First-principles data

- Si (Fd-3m), cleavage through a sheet of interstitial Cu in the (111) plane, 1.95 Cu per nm² or 1 per 4 primitive cells of the plane, neutral cell, cut between atomic planes 2.36 Å apart: DFT (r2SCAN) (remark: on a k-mesh that may miss the band edges) theoretical band gap (at a rigid opening of 0.25 Å) 0.00 eV, theoretical band gap (at a rigid opening of 0.45 Å) 0.00 eV, theoretical band gap (at a rigid opening of 0.52 Å) 0.00 eV, theoretical band gap (at a rigid opening of 0.65 Å) 0.00 eV, theoretical band gap (at a rigid opening of 0.9 Å) 0.00 eV, theoretical band gap (at a rigid opening of 1.4 Å) 0.00 eV
- the Σ13 (320)[001] symmetric tilt grain boundary in diamond-cubic C: hybrid DFT (HSE06) (remark: from thin grains and few k-points, so it can be tenths of an eV off) theoretical band gap 4.79 eV, highest occupied level relative to the bulk valence band maximum -0.09 eV, lowest empty level relative to the bulk conduction band minimum -0.66 eV
- aluminium nitride (No. 186), (10-10) cleavage with H occupying interstitial sites on the fracture plane, wurtzite structure, 3.24 H per nm² or 1 per 2 primitive cells of the plane, neutral cell, cut between atomic planes 1.79 Å apart, with Al and N outermost on both sides: DFT (r2SCAN) (remark: on a k-mesh that may miss the band edges) theoretical band gap (rigidly separated, far apart) 1.08 eV